Simulation summary

reaction Ru(CH3)Cp(CO)2* → RuCp(CO)2* + CH3* on Ru(0001) by RPBE//rev-vdW-DF2 (remark: it probably has a faster way to split) → activation energy (Ea) relative to the adsorbed reactant state 0.43 eV, transition-state level on the energy profile, with the gas-phase reactant as zero 0.02 eV
3C-carborundum, O-vacancy pair (O_C–V_C), 3C polytype, charge +1, spin 1/2, about Cs symmetry, nucleus: Si with 2 C at 2.02 Å and 3 Si at 2.35 to 2.63 Å, 2.63 Å from the atom with the most spin by HSE06 (remark: the isotropic part lacks core polarization) → weakest principal silicon-29 hyperfine coupling 79.0 MHz, intermediate-magnitude principal value of the ²⁹Si hyperfine tensor 98.6 MHz, ²⁹Si principal hyperfine coupling constant of largest magnitude 111 MHz